We ran PBEsol+D3(BJ) on AsIn7P6 (space group R3m) (remark: doubtful: it includes the strain energy of another functional's geometry) and found that its E_f is -0.13 eV atom⁻¹.
We ran HSE06 on a W-on-Si substitution (WSi) in Co2FeSi (space group Fm-3m) (1 out of 8) and found that its DOS within ~0.4 eV of E_F is 0.191 states/eV per atom, its DOS spin polarization near E_F is 82.70 %, its total magnetic moment per cell is 49.99 μ_B and its largest local magnetic moment (spin contribution) is 3.351 μ_B.
When ClO2SbSn (space group Cmcm) is calculated with r²SCAN, the theoretical band gap is 1.84 eV.
When Al substituting for Ga in rock-salt GaN (space group Fm-3m) (3.7% Al) is calculated with HSE06, the lattice parameter a is 4.203 Å, the average bond length at the dopant site (6 nearest neighbors) is 2.066 Å and the per-atom volume change ΔV/V_0 is -0.431 %.
When GaMn3Pt12 (space group P4/mmm) is calculated with HSEsol (remark: doubtful), the total magnetic moment per cell is 15.4 μ_B.
When a neutral S monovacancy (VS) in AlAuS2 (space group R-3m) (64-atom simulation cell) is calculated with MS1, the theoretical width of the largest electronic gap close to E_F is 2.079 eV and the theoretical E_gap (HOMO-LUMO) is 2.079 eV.
We ran PBEsol on NbSnZr (space group I4/mmm) (remark: without LO-TO splitting) and found that its highest-frequency Γ mode without LO–TO splitting is 243 1/cm.
When the (11-20) surface of HfN2Ti (space group R-3m) (film thickness 7.7 Å) is calculated with r2SCAN+SOC, the DOS within ~0.2 eV of E_F is 0.546 states/eV per atom.
We ran PBEsol on a neutral Zr antisite on the Bi site (ZrBi) in Bi3In3Zr10 (space group P-62m) (32-atom simulation cell) and found that its DOS within ~0.4 eV of E_F is 0.773 states/eV per atom.
We ran DD-PBE0 on Pb5S5SeSn (space group P3m1) and found that its theoretical width of the largest electronic gap close to E_F is 0.506 eV and its theoretical E_gap (HOMO-LUMO) is 0.506 eV.
When CS5Y5 (space group C2/m) is calculated with SevenNet-0 (machine-learned potential), the cell volume per atom is 22.2 Å³ per atom.
When a neutral Co antisite on the Nb site (CoNb) in AsCoNb4 (space group P4/mcc) (24-atom simulation cell) is calculated with PBEsol, the DOS within ~0.4 eV of E_F is 0.871 states/eV per atom.
We ran HSE06 on CdS2Zn (space group Pna21) and found that its lattice parameter a is 6.903 Å, its unit-cell parameter b is 8.015 Å, its unit cell dimension c is 6.523 Å, its mass density is 4.452 g/cm³, its average nearest-neighbor distance ⟨d_NN⟩ is 2.398 Å and its shortest interatomic contact is 2.349 Å.
When BPSi2 (space group I-42d) is calculated with PET-OMat-S+D3(BJ) (machine-learned potential), the VRH shear modulus G is 96.03 GPa, the aggregate Young's modulus Y (VRH) is 228.7 GPa, the elastic constant C11 is 220.0 GPa, the elastic constant C12 is 78.18 GPa, the elastic constant C13 is 73.87 GPa and the elastic constant C33 is 216.5 GPa.
We ran HSE12s on a (100) film of CaLa2Pd (about 11 Å thick (on the ordered crystal's own axes), with Sr for the outermost Ca) and found that its work function φ is 2.61 eV.
When GaO4Rh (space group I41md) is calculated with PBEsol+DMFT, the maximum dynamically screened moment of a d shell in the paramagnetic state is 0.311 μ_B, the maximum equal-time d-shell moment is 1.489 μ_B and the effective mass enhancement is 1.205.
We ran PBEsol on a sheet of HfPtSe8Sn2 and found that its electron affinity (EA) is 4.86 eV.
We ran HSE06 on the (110) surface of Ni3Fe (space group P4/mmm) (7.0 Å film) (remark: doubtful: it includes the strain energy of another functional's geometry) and found that its surface energy is 1.68 J/m^2.
When the (001) surface of NaO2Cl (space group C2/c) (11.4 Å film) is calculated with HSE06, the theoretical smallest valence-to-conduction band gap at the same k-point is 4.504 eV.
When Hf5SSe9 (space group Cm) is calculated with PET-MAD-S 1.6+D3(BJ) (machine-learned potential), the cell volume per atom is 24.9 Å³ per atom.
When the (10-11) surface of Co3Fe2 (space group R-3m) (film thickness 8.5 Å) is calculated with r²SCAN (remark: not the ground state; doubtful: it includes the strain energy of another functional's geometry), the surface energy is 2.43 J/m^2.
We ran SevenNet-0 (machine-learned potential) on Co4HfSi4V3 (space group Pm) and found that its polycrystalline transverse sound velocity is 2.716 km s⁻¹ and its elastic Debye temperature θ_D is 391.1 K.
When a neutral Ni antisite on the Mg site (NiMg) in BMgNi3 (space group Pm-3m) (35-atom simulation cell) is calculated with mBEEF (remark: doubtful: the average over energy may be far from the value at the Fermi level itself, and can even change the other way), the DOS within ~0.4 eV of E_F is 0.631 states/eV per atom.
When the (010) surface of As3Fe2Ti4 (space group Amm2) (film thickness 5.5 Å) is calculated with PBEsol, the magnetic moment per atom is 0.33 μ_B/atom.
We ran PBEsol on a neutral Ta vacancy (site 2 of 3) in ZrTa5Mo6 (space group C2/m) (24-atom cell) (remark: doubtful: it relaxed to a cell whose proportions differ from the given one's by over 8%) and found that its DOS within ~0.4 eV of E_F is 0.951 states/eV per atom.
When a (110) film of Ag2RhSr4 (approximately 13 Å thick, indexed in the ordered unit cell, with Ca on the outermost Sr sites) is calculated with r²SCAN, the DOS within ~0.2 eV of E_F is 0.630 states/eV per atom.
We ran AM05 on the (110) surface of chalcopyrite ZnSnN2 (space group I-42d) (8.4 Å film) and found that its ionization energy is 5.20 eV.
When the (001) surface of rock-salt SY (film thickness 8.2 Å) is calculated with r²SCAN (remark: doubtful), the work function φ is 2.17 eV.
We ran PBEsol on the (100) surface of Ag2GaY8 (space group C2/m) (film thickness 8.4 Å) and found that its work function φ is 3.30 eV.
We ran HSE06 on Rh4ScSn7 (space group Immm) (close pair) (remark: doubtful: it includes the strain energy of another functional's geometry) and found that its E_int of the pair (< 0 for attraction) is 0.109 eV.
When GeHfSe (space group P4/nmm) is calculated with HSE06, the theoretical E_gap (HOMO-LUMO) is 0.000 eV.
When the (11-20) surface of ScPbIO6 (space group P312) (5.4 Å film) is calculated with r²SCAN, the ionization energy is 7.20 eV.